orthorhombic Sc4BiSe3 (space group No. 47), neutral vacancy on the Se sublattice (site 1 of 2), supercell of 32 atoms; HSE06; D(E) averaged from about 0.4 eV below to about 0.4 eV above E_F 0.487 states/eV per atom
cubic TaTcIrAl (space group No. 216), Nb-on-Ta substitution, with 25% niobium; r²SCAN; D(E) averaged from about 0.4 eV below to about 0.4 eV above E_F 0.051 states/eV per atom
monoclinic Hf5In2 (space group No. 12); OFR2; D(E) averaged from about 0.2 eV below to about 0.2 eV above E_F 0.914 states/eV per atom
rhombohedral KNbO3 (potassium niobium oxide) (space group No. 148), (10-11) surface, film 9.1 angstroms in thickness; AM05; ionization potential (IP) 5.51 eV
MgSc2CSn (space group P2/m), Ca substituting for Mg, 1 in 6; r²SCAN; lattice constant a 4.459 Å; b 4.551 Å; lattice parameter c 4.550 Å; ⟨d_NN⟩ (dopant site, 2-fold coordination) 2.360 Å; volumetric strain based on volume per atom 2.140 %
hexagonal Mg15Bi (space group No. 187), neutral vacancy on the Mg sublattice (site 4 of 5), Bi-rich case, periodic cell with 32 atoms; mBEEF (remark: doubtful: it includes the strain energy of another functional's geometry); formation energy E_f 0.61 eV
Ba3SbO6 (space group R-3); HSE06; D(E) averaged from about 0.4 eV below to about 0.4 eV above E_F 0.566 states/eV per atom
Al2C (space group P-3m1); LDA; computed energy gap 0.00 eV
orthorhombic Au3SbBi2(100) surface (space group No. 63), film 6.8 angstroms in thickness; PBEsol (remark: doubtful); D(E) averaged from about 0.2 eV below to about 0.2 eV above E_F 0.437 states/eV per atom
orthorhombic W4RuIr3 (space group No. 42); r²SCAN; mean atomic volume 14.9 Å³ per atom
GdNbO4 (space group C2/c), Ru substituting for Nb, 1 in 4; SCAN+rVV10; maximum spin magnetic moment on a single atom 6.831 μB
orthorhombic CaMgV4O10 (space group No. 38); r²SCAN+D3(BJ) (remark: doubtful: the cell and its end members may not have kept one structure); mixing energy relative to MgV2O5 and CaV2O5 in the Cmcm structure 13.35 meV/atom
tetragonal ScRu4Sn6(001) surface (space group No. 121), film 14.6 angstroms in thickness; LDA; work function φ 4.66 eV
WC-type hafnium monosulfide, Cl-on-S substitution, 1 out of 18; AM05; D(E) averaged from about 0.4 eV below to about 0.4 eV above E_F 0.259 states/eV per atom
tetragonal Ca4Mg(101) surface (space group No. 87), film 11.1 angstroms in thickness; PBEsol; work function φ 2.74 eV
orthorhombic CSi3 (space group No. 59); BEEF-vdW; heat of formation 0.14 eV/atom